First-principles data

Q: What does MACE-MPA-0 (machine-learned potential) give for In3Al2As5 (space group R3m, rhombohedral) (+4.5% [0001] uniaxial strain, lateral dimensions fixed)?
A: The energy difference ΔE with respect to the unstrained lattice is 16.97 meV atom⁻¹ and the longitudinal stress in uniaxial tension (+) or compression (−) is 4.303 GPa.

Task: estimate the PET-OMAD-S (machine-learned potential) result for L12 TaRh3 (under uniaxial strain of -1.2% in the [110] direction).
Answer: energy difference ΔE with respect to the unstrained lattice 2.610 meV atom⁻¹ and longitudinal stress in uniaxial tension (+) or compression (−) -5.036 GPa

Q: What does PBEsol give for Y3ScO6 (space group R-3, rhombohedral) (under uniaxial strain of +2% in the [11-20] direction)?
A: The energy difference ΔE with respect to the unstrained lattice is 3.183 meV atom⁻¹ and the longitudinal stress in uniaxial tension (+) or compression (−) is 3.691 GPa.

Q: What does HSE06 give for delafossite AgAlO2 (space group R-3m) (+1.6% biaxial strain in the (10-10) plane)?
A: The energy difference ΔE with respect to the unstrained lattice is 7.261 meV atom⁻¹ and the avg. in-plane stress (+ = tension) is 6.369 GPa.

Task: estimate the MEAM (force field) result for fcc iridium ((111) in-plane biaxial strain of +1.6%).
Answer: energy difference ΔE with respect to the unstrained lattice 17.31 meV atom⁻¹ and avg. in-plane stress (+ = tension) 11.73 GPa

Task: estimate the PET-MAD-S 1.6 (machine-learned potential) result for B2PAs (space group I-42d, tetragonal) (under uniaxial strain of -4.5% in the [110] direction).
Answer: energy difference ΔE with respect to the unstrained lattice 28.11 meV atom⁻¹ and longitudinal stress in uniaxial tension (+) or compression (−) -16.37 GPa

Task: estimate the GFN1-xTB (tight binding) result for Ga2AlP2As (space group Imm2, orthorhombic) ((010) in-plane biaxial strain of +1%).
Answer: energy difference ΔE with respect to the unstrained lattice 1.828 meV atom⁻¹ and avg. in-plane stress (+ = tension) 1.302 GPa

Q: What does PBEsol+D3(BJ) give for GaAl3P2Bi2 (space group R3m, rhombohedral) ((0001) in-plane biaxial strain of -0.75%)?
A: The energy difference ΔE with respect to the unstrained lattice is 1.130 meV atom⁻¹ and the avg. in-plane stress (+ = tension) is -0.965 GPa.

Q: What does r2SCAN give for HgTe (space group F-43m) (-1.2% biaxial strain in the (001) plane)?
A: The energy difference ΔE with respect to the unstrained lattice is 1.168 meV atom⁻¹ and the avg. in-plane stress (+ = tension) is -0.450 GPa.

Q: What does PET-MAD-S 1.6+D3(BJ) (machine-learned potential) give for tetragonal PbTiO3 (space group P4mm) (+1% biaxial strain in the (110) plane) (remark: doubtful: it relaxed to a cell whose proportions differ from the given one's by over 8%)?
A: The energy difference ΔE with respect to the unstrained lattice is 1.488 meV atom⁻¹ and the avg. in-plane stress (+ = tension) is 1.870 GPa.

Task: estimate the PBEsol result for In4AsPBi2 (space group I-4, tetragonal) ((001) in-plane biaxial strain of +1.5%).
Answer: energy difference ΔE with respect to the unstrained lattice 2.497 meV atom⁻¹ and avg. in-plane stress (+ = tension) 0.825 GPa

Task: estimate the PET-MAD-S 1.6 (machine-learned potential) result for lithium hexafluorotitanate (space group P-31m, trigonal) (under +2.25% shear between [0001] and [1-100]).
Answer: energy difference ΔE with respect to the unstrained lattice 0.803 meV atom⁻¹ and τ 1.130 GPa

Q: What does SOGGA give for GaAl2P3 (space group I-4m2) (-1.2% uniaxial strain along [001])?
A: The energy difference ΔE with respect to the unstrained lattice is 0.785 meV atom⁻¹ and the longitudinal stress in uniaxial tension (+) or compression (−) is -0.990 GPa.

Task: estimate the EAM (force field) result for TaNi (space group P4/nmm, tetragonal) ((001) in-plane biaxial strain of +0.75%).
Answer: energy difference ΔE with respect to the unstrained lattice 0.394 meV atom⁻¹ and avg. in-plane stress (+ = tension) 0.565 GPa

Task: estimate the r2SCAN result for Ag2Al2STeSe2 (space group C2, monoclinic) (+1% biaxial strain parallel to (001), zero out-of-plane strain).
Answer: energy difference ΔE with respect to the unstrained lattice 1.959 meV atom⁻¹ and avg. in-plane stress (+ = tension) 1.222 GPa

Task: estimate the rMS-RPBEl result for zinc-blende CdTe (space group F-43m) (+0.5% uniaxial strain along [111]).
Answer: energy difference ΔE with respect to the unstrained lattice 0.081 meV atom⁻¹ and longitudinal stress in uniaxial tension (+) or compression (−) 0.259 GPa

Q: What does WC give for indium monoantimonide-I ((001) in-plane biaxial strain of +3%)?
A: The energy difference ΔE with respect to the unstrained lattice is 9.440 meV atom⁻¹ and the avg. in-plane stress (+ = tension) is 1.591 GPa.

Q: What does r2SCAN give for B3 beryllium telluride (under uniaxial strain of -1.5% in the [001] direction)?
A: The energy difference ΔE with respect to the unstrained lattice is 1.273 meV atom⁻¹ and the longitudinal stress in uniaxial tension (+) or compression (−) is -1.175 GPa.

Q: What does PBEsol give for CdHgSeTe (space group Pm, monoclinic) (+1.6% [001] uniaxial strain, lateral dimensions fixed)?
A: The energy difference ΔE with respect to the unstrained lattice is 1.664 meV atom⁻¹ and the longitudinal stress in uniaxial tension (+) or compression (−) is 1.074 GPa.

Q: What does LDA give for BeCN2 (space group I-4m2, tetragonal) (under uniaxial strain of -2% in the [001] direction)?
A: The energy difference ΔE with respect to the unstrained lattice is 4.989 meV atom⁻¹ and the longitudinal stress in uniaxial tension (+) or compression (−) is -8.320 GPa.

Task: estimate the PET-OMAD-S (machine-learned potential) result for Al2PAs (space group P3m1, trigonal) ((0001) in-plane biaxial strain of -1.2%).
Answer: energy difference ΔE with respect to the unstrained lattice 3.374 meV atom⁻¹ and avg. in-plane stress (+ = tension) -2.123 GPa

Q: What does LDA give for AuTlBr4 (space group C2/m, monoclinic) (-2.25% biaxial strain parallel to (010), zero out-of-plane strain)?
A: The energy difference ΔE with respect to the unstrained lattice is 4.683 meV atom⁻¹ and the avg. in-plane stress (+ = tension) is -1.177 GPa.

Task: estimate the CHGNet 0.3.0 (machine-learned potential) result for NbPt3 (space group Pm-3m, cubic) ((001) in-plane biaxial strain of +1%).
Answer: energy difference ΔE with respect to the unstrained lattice 0.930 meV atom⁻¹ and avg. in-plane stress (+ = tension) 0.830 GPa

Task: estimate the SevenNet-l3i5 (machine-learned potential) result for Pb5S3Se2 (space group R-3m, rhombohedral) (-4.5% [0001] uniaxial strain, lateral dimensions fixed).
Answer: energy difference ΔE with respect to the unstrained lattice 12.82 meV atom⁻¹ and longitudinal stress in uniaxial tension (+) or compression (−) -3.279 GPa

Q: What does SOGGA give for monoclinic AlNbO4 (space group C2/m) (+2% biaxial strain in the (001) plane, other dimensions held)?
A: The energy difference ΔE with respect to the unstrained lattice is 11.78 meV atom⁻¹ and the avg. in-plane stress (+ = tension) is 8.163 GPa.

Q: What does r2SCAN give for SnSiO4 (space group Cmmm, orthorhombic) (under uniaxial strain of +1% in the [001] direction)?
A: The energy difference ΔE with respect to the unstrained lattice is 1.214 meV atom⁻¹ and the longitudinal stress in uniaxial tension (+) or compression (−) is 3.899 GPa.

Task: estimate the r2SCAN result for rhombohedral tetraaluminium tricarbide (space group R-3m, rhombohedral) (under +3.38% shear between [1-100] and [0001]).
Answer: energy difference ΔE with respect to the unstrained lattice 4.782 meV atom⁻¹ and τ 3.974 GPa

Task: estimate the PET-OMAD-S (machine-learned potential) result for Cu3Sn (space group P6_3/mmc, hexagonal) ((0001) in-plane biaxial strain of +1%).
Answer: energy difference ΔE with respect to the unstrained lattice 1.192 meV atom⁻¹ and avg. in-plane stress (+ = tension) 1.335 GPa

Task: estimate the optB88-vdW result for MgSiO3 (space group C2/m) (+0.8% biaxial strain in the (001) plane).
Answer: energy difference ΔE with respect to the unstrained lattice 1.190 meV atom⁻¹ and avg. in-plane stress (+ = tension) 2.312 GPa

Task: estimate the PBEsol result for GaB2N2P (space group I-4m2, tetragonal) ((110) in-plane biaxial strain of -1%).
Answer: energy difference ΔE with respect to the unstrained lattice 2.649 meV atom⁻¹ and avg. in-plane stress (+ = tension) -4.428 GPa

Task: estimate the SCAN result for MgSe2 (space group R-3m, rhombohedral) (+3.6% biaxial strain parallel to (0001), zero out-of-plane strain).
Answer: energy difference ΔE with respect to the unstrained lattice 19.60 meV atom⁻¹ and avg. in-plane stress (+ = tension) 3.386 GPa

Task: estimate the r2SCAN result for Sn3Pb5O12 (space group P1, triclinic) ((001) in-plane biaxial strain of +1%).
Answer: energy difference ΔE with respect to the unstrained lattice 1.657 meV atom⁻¹ and avg. in-plane stress (+ = tension) 1.769 GPa